| Formula | Case | Theory | Remark | Defect formation energy [eV] |
|---|---|---|---|---|
| β-Si₃N₄ | neutral nitrogen vacancy (site 2 of 2), Si-rich limit, 28-atom supercell | RPBE | doubtful: it includes the strain energy of another functional's geometry | 3.3 |